{"compound": "rhombohedral Sb2Te3", "space_group": "R-3m", "system": "Ni on Sb's site", "method": "HSE", "nearest-neighbour distance dNN of Ni (neighbour: Te), charge -1 [Å]": 2.73, "displacement of Ni from the lattice site in charge state -1 [Å]": 0.22, "nearest-neighbour distance dNN of Ni (neighbour: Te), charge -2 [Å]": 2.67, "displacement of Ni from the lattice site in charge state -2 [Å]": 0.18}
{"compound": "diffusion of the interstitial H along the Σ11 (113)[1-10] symmetric tilt grain boundary in fluorite CoSi2", "method": "r²SCAN", "remark": "not checked against measurements", "migration energy along [1-10] [eV]": 0.73, "migration energy along [33-2] [eV]": 0.86, "migration barrier along the easiest direction, referenced to bulk [eV]": 0.52, "migration barrier in the easiest direction minus the bulk's, plus the segregation energy [eV]": 0.02}
{"compound": "interstitial H in non-crystalline In-Hf oxide of metal ratio In:Hf = 5:1", "system": "charge +1, as a hydroxyl whose O is bonded to In at 2.19 Å, In at 2.20 Å, In at 2.38 Å, with the next O 2.36 Å from H", "method": "r²SCAN", "remark": "a learned potential made the glass; this method's wavenumbers just missed their lab check", "O-H stretching mode frequency (harmonic) [1/cm]": 3718, "O-H bond length [Å]": 0.966, "Bader atomic charge of H [e]": 0.56}
{"compound": "substitutional carbon on the oxygen site with additional hydrogen in the vicinity of the amorphous Al2O3/bixbyite In2O3(001) interface", "system": "0.4 Å into the amorphous Al2O3 from interface 1", "method": "r²SCAN", "remark": "one site in one model; includes a wider rearrangement of the stack; the passivant doesn't stay bonded at the defect; an unsure charge correction; not checked against measurements", "binding energy of H relative to a free H atom (positive if bound), charge state +5 before and after binding [eV]": 4.51, "H removal energy referenced to the free atom at EF = (Ec + Ev)/2 of bixbyite In2O3 (positive if bound) [eV]": 4.02, "binding energy with respect to free atomic hydrogen for a Fermi level at the conduction-band edge of bixbyite-type In2O3 (positive means favourable) [eV]": 3.19}